DFT results

## Al5CoMn in Cmcm, #63, (001)-oriented surface
DFT-r2SCAN results
surface energy: 1.60 J/m²

## Ge4Pt4Rb in I4/m, #87, (310)-oriented surface
DFT-r2SCAN results
surface energy: 0.79 J/m²

## ordered AgGaSe0.5S1.5 in C2, #5, (110)-oriented surface
DFT-r2SCAN results
surface energy: 0.43 J/m²

## Ta4NiB in P4/mcc, (332) surface, no spin
DFT-r2SCAN results
surface energy: 3.06 J/m²

## Hf6Zr3N in Cmc21, (331) surface
DFT-r2SCAN results
surface energy: 1.97 J/m²

## CdHg2Se2Te in Cmc2_1, #36, (310)-oriented surface
r2SCAN+rVV10 results
surface energy: 0.29 J/m²

## SnTe5 in P-3m1, #164, (01-13)-oriented surface
r2SCAN+rVV10 results
surface energy: 0.31 J/m²

## B2Nb5Si T2 phase, (103)-oriented surface
DFT-r2SCAN results
surface energy: 2.91 J/m²

## Nd2GaTe in R-3m, (10-14) surface
DFT-r2SCAN results
surface energy: 0.69 J/m²

## gamma-Ag5Li8, (211)-oriented surface
DFT-r2SCAN results
surface energy: 0.71 J/m²

## Pd4AuB in C2/c, (100) surface
DFT-r2SCAN results
surface energy: 1.41 J/m²

## Y6In2N in Fm-3m, (110) surface
DFT-r2SCAN results
surface energy: 1.20 J/m²